Computed values

With DFT (r2SCAN), we obtain for Al1 C1 Ta1 Ti1 (P6_3mc, No. 186) a formation enthalpy of -0.7 eV/atom.
With DFT (r2SCAN), we obtain for Al1 C1 O1 Y1 (P6_3mc, No. 186) a formation enthalpy of -1.8 eV/atom.
Calculations on Sr2GaTaO6 (strontium gallium tantalate) (I4/m, No. 87) with DFT (r2SCAN) yield a formation enthalpy of -3.1 eV/atom.
With DFT (r2SCAN), we obtain for Cd1 Zn2 Zr2 (I4/mmm, No. 139) a formation enthalpy of -0.2 eV/atom.
Calculations on Y2WO6 (yttrium oxytungstate) (P2_12_12_1, No. 19) with DFT (r2SCAN) yield a formation enthalpy of -3.3 eV/atom. Measurements on Y2WO6 (P2/c) find a formation enthalpy of -2929 kJ/mol.
Calculations on Al2 Dy3 Ni6 (Im-3m, No. 229) with DFT (r2SCAN) yield a formation enthalpy of -0.6 eV/atom.
With DFT (r2SCAN), we obtain for Na2SrO2 (P-3m1) a formation enthalpy of -2.0 eV/atom.
Calculations on Na3AsS4 (sodium thioarsenate) (P-42_1c, No. 114) with r²SCAN+rVV10 yield a formation enthalpy of -0.9 eV/atom.
With r²SCAN+U, we obtain for Cr1 O6 Sb1 Ti1 (P4_2nm, No. 102) a formation enthalpy of -2.4 eV/atom.
Calculations on Ag1 Ga1 Se4 Zn2 (I-42m, No. 121) with hybrid DFT (HSE06) yield a formation enthalpy of -0.7 eV/atom.
Calculations on Ca5 F1 Si3 (I4/mcm, No. 140) with DFT (r2SCAN) yield a formation enthalpy of -1.2 eV/atom.
Calculations on Al1 Cu1 Hg2 S4 (I-42m, No. 121) with DFT (r2SCAN) yield a formation enthalpy of -0.6 eV/atom.
With optB86b-vdW, we obtain for Ge1 Se3 Si1 (C2/m, No. 12) a formation enthalpy of -0.3 eV/atom.
With DFT (r2SCAN), we obtain for Al1 Fe4 Ge1 (P3m1, No. 156) a formation enthalpy of 0.0 eV/atom.
With DFT (r2SCAN), we obtain for In3AlN4 (I-42m) a formation enthalpy of -0.4 eV/atom.
With DFT (r2SCAN), we obtain for Cd1 In4 S1 Sb4 (Imm2, No. 44) a formation enthalpy of -0.3 eV/atom.